uncovered (111) face of rhodium, Mo atom (in Cl4Mo; bonded to 4 Cl, and to 3 Rh of the surface) of the adsorbed product of the step MoCl5 → MoCl4* + Cl*, coverage 1.01 per nm² | r²SCAN+rVV10 (remark: the product may have lower forms) | minimum Mo–Cl bond length 2.39 Å | maximum Mo–Cl bond length 2.49 Å | shortest adsorbate–surface Mo–Rh distance 2.30 Å | longest Mo–Rh(surf) bond length 2.80 Å | vertical distance above the highest heavy atom of the adsorbate-free surface 2.0 Å
beta-Si3N4 [P63/m], vacancy of Si next to interstitial O, charge -3, spin 1/2, about Cs symmetry, nucleus: N with 1 O at 1.33 Å and 2 Si at 1.75 Å, 1.33 Å from the atom with the most spin | r²SCAN on HSE06 geometries (remark: in a test radical the isotropic part was over 25% off the all-electron value) | ¹⁴N Fermi contact hyperfine constant 27.5 MHz | ¹⁴N anisotropic hyperfine constant b (A∥ = a + 2b) 14.4 MHz
amorphous SiO2 film surface with an areal OH density of 4.1/nm², triethylaluminium adsorbed on a full inhibitor layer of (dimethylamino)trimethylsilane (bound by SiMe3(NMe2) + H* → SiC3H9* + C2H7N; 2.8 per nm²), less one molecule per cell,, 1.45 nm² cell | HSE06-D3(BJ)//r²SCAN+rVV10 (remark: not checked against measurements; one patch of a glass that a learned potential made; the slab has a lower form) | non-dissociative adsorption energy (negative if bound) -1.07 eV
V_O with 2 added H near the a-HfO2/a-InGaZn4O7 interface, 1.8 Å into the amorphous InGaZn4O7 from interface 1 | HISS (remark: one site in one model; shallow levels aren't counted; the passivant doesn't stay bonded at the defect) | stable charge state q for any EF in the a-InGaZn4O7 gap 4 e
isolated neutral Si–Sb diatomic system, lowest electronic state found, head-on collision, by centre-of-mass energy | scalar-relativistic Hartree-Fock (remark: not checked against measurements) | classical turning point at 1 eV 1.984 Å | classical turning point at 3 eV 1.843 Å | classical turning point at 10 eV 1.619 Å | classical turning point at 30 eV 1.357 Å | classical turning point at 100 eV 1.044 Å | classical turning point at 300 eV 0.799 Å
Al(CH3)2Cl2(ads) → Al(CH3)Cl2(ads) + CH3(ads) on Al3Ta(110) with Al termination | harmonic transition-state theory on RPBE//rev-vdW-DF2 (remark: a lower path, on which other bonds change too, may exist) | log10 of the forward rate constant in s⁻¹ at 200 °C 2.5 | log10 of the forward rate constant in s⁻¹ at 300 °C 4.4 | log10 of the forward rate constant in s⁻¹ at 400 °C 5.7 | log10 kb (s⁻¹ per site, unit coverages) at 300 °C 1.4
gas-phase dissociative electron attachment e⁻ + Ir(EtCp)2 → Ir(EtCp) + EtCp⁻ | r²SCAN-D4//ωB97X-D3(BJ) (remark: not checked against measurements) | thermodynamic threshold energy at 0 K 2.84 eV
gaseous Li(acac), acac: acetylacetonato | PBE0-D3(BJ) | R(Li-O), central atom-ligand 1.772 Å | IAO charge on the central Li 0.88 e | net Bader charge on the Li center 0.91 e